Computed values

1. one Ti atom filling a single Ni vacancy 1.4 Å beneath the Al-terminated (100) facet of NiAl: RPBE on rescaled rev-vdW-DF2 geometries (remark: the same calculation in rev-vdW-DF2 missed its lab check on pure metals; the clean slab may be magnetic; metastable, as a structure with a displaced host atom lies lower) Ti-on-Ni substitutional formation energy E_form with chemical potentials from the elemental solids (Ni ferromagnetic) 1.16 eV